Computed values

At the rev-vdW-DF2 level, atomic O adsorbed on Mo(321) precovered with 3.0 (CH3)3CN per nm² (1.67 nm² cell) (remark: the layer has a lower arrangement that the search missed; the search may have missed a lower arrangement of the layer) shows a closest O(ads)–Mo(surf) contact of 1.97 angstrom.